| formula | case | method | remark | result |
|---|---|---|---|---|
| hfac adsorbed on Ir(100) | hfac: hexafluoroacetylacetonate | rev-vdW-DF2 | this method missed its lab check | formation energy (against H2O(g), CH4(g), HF(g) and H2(g)) 7.82 eV |
| zinc interstitial near the heterointerface of an amorphous HfO2 film on amorphous InGaZn4O7 | 1.0 Å into the amorphous InGaZn4O7 from interface 2, bonded to 4 O at charge +2, Fermi level at the VBM of amorphous InGaZn4O7, against hcp Zn | r2SCAN meta-GGA | one site in one model; includes a wider rearrangement of the stack; the defect moves or rebonds away from this site; not converged with the cell's size; not checked against measurements | formation energy (charge +2) -4.44 eV |
| OH_ads on rhodium (100) | - | r²SCAN+rVV10//rev-vdW-DF2 | the same calculation in rev-vdW-DF2 missed its lab check | formation energy (against H2O(g) and H2(g)) -0.45 eV |
| oxygen interstitial near the heterointerface of an amorphous HfO2 film on amorphous Al2O3 | located 4.9 Å inside the amorphous Al2O3 layer from interface 1, coordinated by 2 Al + 1 O at charge 0 and by 3 Al at charge -2, Fermi level set to the amorphous HfO2 VBM, chemical potential from the O2 molecule | HSE06 hybrid DFT | one site in one model; not converged with the cell's size; not checked against measurements | formation energy (charge 0) 1.03 eV |